HSE06@PBE run on GeSe, sheet finished: electron affinity = 3.23 eV
DFT-LDA run on MoTe2 (molybdenum ditelluride), nanosheet finished: electron affinity = 3.89 eV
PBE0@PBE run on MoSSe, sheet (remark: doubtful) finished: electron affinity = 3.79 eV
DFT (PBE) run on WS2, sheet, +0.5% uniaxial strain in its plane, at right angles to a shortest lattice vector finished: electron affinity = 3.94 eV
vdW-DF-cx run on GeSb2S4, sheet (remark: doubtful) finished: electron affinity = 4.99 eV
DFT-LDA run on SnSe, sheet, +2.25% biaxial strain in its plane finished: electron affinity = 3.86 eV
DFT (PBE) run on InTe, sheet finished: electron affinity = 3.91 eV
DFT (PBEsol) run on BiSbS3, nanosheet, under an in-plane biaxial strain of +1.6% (remark: doubtful) finished: electron affinity = 5.49 eV
HSE06@PBE run on Ga3P3H2, nanosheet (remark: doubtful) finished: electron affinity = 1.74 eV
DFT (PBE) run on WCu2S2Se2, nanosheet, under an in-plane biaxial strain of -1.6% (remark: doubtful) finished: electron affinity = 4.07 eV
HSE06@PBE run on ordered W0.5Mo0.5Se0.75S0.25Te, nanosheet, under an in-plane biaxial strain of +1% (remark: doubtful) finished: electron affinity = 4.03 eV
DFT (PBE) run on Sb2Se2Te, sheet (remark: doubtful) finished: electron affinity = 4.33 eV